First-principles data

monoclinic ZrO2, tantalum atom occupying a zirconium lattice site, charge +1 by r2SCAN -> Bader charge of one Zr atom 3.6 Å from the defect center 2.67 e, Bader charge of one O atom 3.6 Å from the defect center -1.30 e, Bader charge of one Zr atom 3.9 Å from the defect center 2.67 e
monoclinic HfO2 (P21/c), Rh on Hf's site by HSE06 -> nearest-neighbour Rh–O distance, charge state -1 1.96 Å, Rh off-site displacement, q = -1 0.30 Å, nearest-neighbour Rh–O distance, charge state -2 2.00 Å, Rh off-site displacement, q = -2 0.32 Å, nearest-neighbour Rh–O distance, charge state -3 1.98 Å, Rh off-site displacement, q = -3 0.89 Å